Hf2CoPt (space group P2_1/m)
functional: N12
computed band gap: 0.00 eV

BaLiAgGa (space group P2_1/m), superlattice period 2 + 2
functional: r2SCAN
density: 5.034 g/cm³
mean distance to the nearest neighbour: 2.823 Å
lattice constant a: 7.850 Å
lattice constant b: 4.609 Å
lattice constant c: 12.13 Å
β of the conventional cell: 104.6 °

Mn2AlGa (space group P4/mmm)
functional: r2SCAN
energy of formation: -0.28 eV per atom

Hf3Te2Se (space group R32)
functional: mBEEF
remark: doubtful: it includes the strain energy of another functional's geometry
energy of formation: -0.82 eV per atom

Pd6SnPb (space group R-3m), superlattice period 2 + 2
functional: LDA
remark: doubtful: the k-mesh, or the interpolation on it, may be too coarse
density of states within about 0.4 eV of the Fermi level: 0.458 states/eV per atom

BaSrOTe (space group P4/nmm), 1 + 1 superlattice
functional: DSH
computed band gap: 3.05 eV

HfTiV6 (space group P4mm), superlattice period 1 + 1
functional: PBEsol
volume: 14.4 Å³ per atom

Pt2Al3 (space group P-3m1)
functional: r2SCAN
volume: 15.9 Å³ per atom

TiCo2AsP (space group P-3m1), 2 + 2 superlattice
functional: SevenNet-l3i5 (machine-learned potential)
shear modulus (Hill average): 37.18 GPa
Young's modulus (Hill average): 103.1 GPa
elastic constant C11: 218.5 GPa
elastic constant C12: 146.8 GPa
elastic constant C13: 108.8 GPa
elastic constant C33: 200.6 GPa

Nb2Co2In (space group P4/mbm)
functional: PBEsol
density of states within about 0.4 eV of the Fermi level: 0.702 states/eV per atom

CdAlPd2 (space group Fm-3m)
functional: PBEsol
energy of formation: -0.61 eV per atom

BaCdBiH (space group P4/nmm)
functional: PBEsol+D3(BJ)
volume: 23.3 Å³ per atom

LaNiGe2 (space group Cmcm)
functional: HSE06
density of states within about 0.4 eV of the Fermi level: 0.330 states/eV per atom

Ba2Mg2BiSbH2 (space group P2_1/m), superlattice period 2 + 2
functional: HSE06
energy of formation: -0.79 eV per atom

In2SbAs (space group P4/nmm), superlattice period 2 + 2
functional: r2SCAN
density of states within about 0.4 eV of the Fermi level: 0.505 states/eV per atom

AlB2-type LuB2
functional: r2SCAN
elastic constant C33: 368.2 GPa
elastic constant C44: 184.6 GPa
Poisson's ratio (Hill average): 0.123
longitudinal speed of sound in a polycrystal: 6.610 km/s
transverse speed of sound in a polycrystal: 4.333 km/s
elastic Debye temperature: 633.3 K

HfCr2 (space group Fd-3m)
functional: PBEsol
volume: 14.3 Å³ per atom

ZnCoPd6 (space group P-6m2), superlattice period 1 + 1
functional: HSE06
density of states within about 0.4 eV of the Fermi level: 0.566 states/eV per atom
spin polarisation near the Fermi level: -49.51 %
largest spin moment on one atom: 2.460 μB

TlRbLi2TeSe (space group Pmm2), 3 + 3 superlattice
functional: r²SCAN-L
hole mass (harmonic mean over directions): 0.620 m_e

Ca2ZnCdP2 (space group Cm), superlattice period 1 + 1
functional: HSE06
energy of formation: -0.78 eV per atom

YCu4In (space group F-43m)
functional: PBEsol
computed band gap: 0.00 eV

Co2PtPdCuSi (space group Pmm2), 1 + 1 superlattice
functional: PBEsol
volume: 13.9 Å³ per atom

CoNiIr4Si4 (space group P-3m1), superlattice period 1 + 1
functional: HSE06
volume: 13.2 Å³ per atom

Ni2BC (space group Amm2), superlattice period 1 + 1
functional: SCAN
volume: 7.9 Å³ per atom